the reaction CH3CHCH* → CH3CCH* + H* on Si-terminated Mo3Si(110) was studied in harmonic transition-state theory on rev-vdW-DF2 (remark: this method missed its lab check on barriers), where its log10 of the forward rate constant in s⁻¹ at 200 °C equals 6.6, its log10 of the forward rate constant in s⁻¹ at 300 °C equals 7.7, its log10 of the forward rate constant in s⁻¹ at 400 °C equals 8.5 and its log10 of the site-normalized backward rate constant in s⁻¹ at unit coverages, 300 °C equals 9.4.
Within harmonic transition-state theory on optB88-vdW//rev-vdW-DF2, the reaction Mo(N(CH3)2)4* → Mo(CH3NCH2)(N(CH3)2)3* + H* on Mo(110) precovered with 4.6 O per nm² (1.75 nm² cell) (remark: the same calculation in rev-vdW-DF2 missed its lab check on clean surfaces' barriers; may be too fast, as any rise to the separated fragments isn't counted) is found to have a log10 of the forward rate constant in s⁻¹ at 200 °C of 8.3, a log10 of the forward rate constant in s⁻¹ at 300 °C of 9.1, a log10 of the forward rate constant in s⁻¹ at 400 °C of 9.6 and a log₁₀ of the reaction probability per gas-surface collision at 300 °C, without blocking by the layer of 0.0.